With revPBE, we obtain for Ge1 Hf1 O8 Si2 in P222_1 (remark: doubtful: it includes the strain energy of another functional's geometry) an energy relative to the C222 ordering of -33.87 meV atom⁻¹.

With r2SCAN+rVV10, we obtain for ordered Si0.6Ge0.4 in R-3m a theoretical Eg of 0.00 eV.

Calculations on GePb2C2Sn in P3m1 with DFT-LDA yield a density of states within about 0.2 eV of the Fermi energy of 0.409 states/eV per atom.

Calculations on S1 Sb2 Se1 Te1 in R3m (-1.5% biaxial strain in the (0001) plane) with PET-MAD-S 1.6+D3(BJ) (machine-learned potential) (remark: without LO-TO splitting) yield a top zone-centre optical mode of 215 cm-1.

Calculations on ordered Mg0.75Zn0.25O in P4/mmm (at 10 GPa) with GGA-PBEsol yield a lowest zone-centre optic mode frequency (negative when imaginary) of 152.0 cm-1 and an ε∞ (isotropic average) of 3.569.

With HSE06@PBE, we obtain for a sheet of Sb2SSeI2 (-1.5% biaxial strain in its plane) a VBM depth below vacuum of 6.43 eV.

Calculations on chalcopyrite CdSnP2 (on the lattice of CdSnAs2) with GGA-PBEsol yield a c44 of 35.72 GPa, a Poisson's ratio (Voigt–Reuss–Hill average) of 0.198, a polycrystalline P-wave velocity of 4.128 km s⁻¹, a transverse sound velocity vt of the polycrystalline aggregate of 2.533 km s⁻¹ and a Debye temperature (elastic) of 274.1 K. In the lab, unstrained CdSnP2 (chalcopyrite, I-42d) shows a Debye temperature of 264 K.

With GGA-PBE, we obtain for N1 P1 Ti2 in P4/mmm (at 6 GPa) a density of states within about 0.2 eV of the Fermi energy of 0.554 states/eV per atom and an average Fermi velocity of 5.303 10⁵ m/s.